PBEsol predicts that a slab model of the (100) surface of Al1 Ca1 Ga2 Mg1 (around 11 angstroms thick, outermost aluminum swapped out for germanium) has an average nearest-neighbor distance of 2.698 angstrom, a thickness excluding van der Waals radii of 9.059 angstrom and a first-neighbor distance from a substitutional site to the film's host atoms of 2.614 angstrom.

r2SCAN predicts that the (0001) surface plane of Au2 In3 (space group P63/mmc, hexagonal) (6.6 Å thick film) has an average nearest-neighbor distance of 2.777 angstrom, a slab thickness between the outermost nuclei of 4.550 angstrom and a separation of the closest pair of atoms of 2.734 angstrom.

r2SCAN predicts that the (1 1 0) surface plane of Bi1 Ga2 P1 (space group I-42d, tetragonal) (6.2 Å thick film) has an average nearest-neighbor distance of 2.438 angstrom, a slab thickness between the outermost nuclei of 5.044 angstrom and a separation of the closest pair of atoms of 2.317 angstrom.

PBEsol predicts that the (0 1 0) surface plane of Ni1 Yb1 (space group Pnma, orthorhombic) (9.7 Å thick film) has an average nearest-neighbor distance of 2.539 angstrom, a slab thickness between the outermost nuclei of 7.864 angstrom and a separation of the closest pair of atoms of 2.266 angstrom.